First-principles data

| Crystal | Symmetry | Case | Method | Remark | Conduction band minimum below the vacuum level [eV] | lab value |
|---|---|---|---|---|---|---|
| SnPtS2Se2 | P2/m | sheet, 1 layer | r2SCAN+rVV10 | - | 4.84 | - |
| SnSi₂CGe₂(100) | Imm2 | film 3.6 angstroms in thickness | DFT-PBE | - | 3.95 | - |
| NaSnN | P63mc | (11-20) surface, 10.0 Å film | DFT (LDA) | - | 2.91 | - |
| rock-salt PbSe | Fm-3m | (001) surface, 15.5 Å film | DFT-PBEsol | - | 3.88 | PbSe (Fm-3m): electron affinity 4.2 eV |
| WSSe | Cm | two-dimensional crystal, 1 monolayer | DFT (LDA) | doubtful | 3.95 | - |
| WMoS₃Se | Pm | two-dimensional crystal, 2 monolayers | optB86b-vdW | doubtful | 4.78 | - |
| W2MoS6 | Cm | sheet, 3 layers | HSE06@PBE | doubtful | 3.79 | - |
| sinoite (disilicon dinitride oxide) | - | (110) facet, film 14.2 angstroms in thickness | DFT-PBE | - | 3.04 | - |
| HfNCl | Pmmn | sheet, 2 layers | DFT (LDA) | - | 4.26 | - |
| GeSi3 | P3m1 | (11-20) surface, 7.7 Å film, hydrogen-capped | DFT-PBEsol | - | 3.22 | - |
| KNaGeF₆(110) | F-43m | film 11.7 angstroms in thickness | revPBE+D3(BJ) | - | 2.94 | - |
| lithium scandate(001) | P4₁2₁2 | film 8.2 angstroms in thickness | rSCAN | - | 1.44 | - |